Formula; Space group; System; Theory; Remark; Result; experiment
HfNb5N6; P-6m2; -; MACE-MPA-0 (machine-learned potential); -; "shear modulus (Hill average) 180.8 GPa; Young's modulus (Hill average) 461.4 GPa; elastic constant C11 581.8 GPa; elastic constant C12 192.0 GPa; elastic constant C13 244.0 GPa; elastic constant C33 565.3 GPa"; -
trigonal ordered Sc₀.₂₅Al₀.₇₅N; P3m1, trigonal; -; PBEsol; -; "lattice constant a 3.199 Å; lattice constant c 10.24 Å; density 3.329 g/cm³; mean distance to the nearest neighbour 1.916 Å; mean distance from Sc to its 4 nearest neighbours 2.033 Å"; -
wurtzite AlN; P63mc; (11-20) surface, 9.4 Å film; r²SCAN+D4; -; electron affinity 2.40 eV; AlN (wurtzite, P63mc): electron affinity = 1.9 eV (298 K)
ε-Cu3Sb; Pmmn; (100) surface, 4.3 Å film; MACE-MPA-0 (machine-learned potential); -; surface energy 0.67 J/m²; -
Pb5Se4Te; C2/m; neutral Se-on-Pb antisite (site 1 of 3), 30-atom cell, from the pure elements; PET-OMat-S (machine-learned potential); -; formation energy 1.85 eV; -
hexagonal HfMoN₂; P6̄m2, hexagonal; neutral V_Hf defect, supercell size: 32 atoms; RPBE; -; density of states within about 0.4 eV of the Fermi level 0.515 states/eV per atom; -
PtPdTe2S2; Pm; neutral S-on-Te antisite (9-fold site), 24-atom cell; PBE+D3(BJ); -; "mean outward shift of the defect site's first shell of neighbours 0.012 Å; largest shift of a host atom 0.165 Å"; -
tetragonal MnO₂; P4₂nm, tetragonal; -; PBE; -; "lattice constant a 4.439 Å; lattice constant c 2.870 Å"; -
ScAlB2N4; Pm; -; PBEsol; doubtful: the cell and its end members may not have kept one structure; energy of mixing from AlBN2 and ScBN2 in the Pmn21 structure 144.3 meV/atom; -
monoclinic Pt₃Se₄Te₂; C2/m, monoclinic; (100)-oriented surface, 13.4 Å thick film; PBE; -; work function 5.26 eV; -
monoclinic PdIr₃Co₆; Pm, monoclinic; -; RPBE; -; "density of states within about 0.4 eV of the Fermi level 1.210 states/eV per atom; spin polarisation near the Fermi level -33.75 %; largest spin moment on one atom 1.833 μB"; -
orthorhombic Ag₃Sn; -; (100)-oriented surface, 9.5 Å thick film; r²SCAN; -; work function 4.44 eV; -
trigonal Sc₂InN₃; P3̄m1, trigonal; (101̄0)-oriented surface, 8.5 Å thick film; PET-OMat-S (machine-learned potential); -; surface energy 2.57 J/m²; -
TiO2(B); C2/m; (001) surface, 12.5 Å film; PBE+U; doubtful: it includes the strain energy of another functional's geometry; surface energy 0.35 J/m²; TiO2 (rutile, P42/mnm): mean surface energy = 2.2 J/m² (anhydrous surface)
TaSnS4; P2/m; sheet, 1 layer; PBE+D3(BJ); -; work function 5.53 eV; -
monoclinic IrAgTe₄; P2₁/c, monoclinic; (010)-oriented surface, 6.6 Å thick film; LDA; -; electron affinity 4.61 eV; -